hexagonal Zr5Al3C (#193), compare: mixture by BEEF-vdW against the same mixture relaxed again -> energy in BEEF-vdW above the mixture of its competing phases 51 meV per atom
chalcopyrite CuGaTe2 (I-42d) by DFT-r2SCAN -> volume 27.3 Å³ per atom
MgS (F-43m) by QSGW -> calculated band gap 6.33 eV
hexagonal La3Hg (#194) by DFT-PBEsol -> volume 29.7 Å³ per atom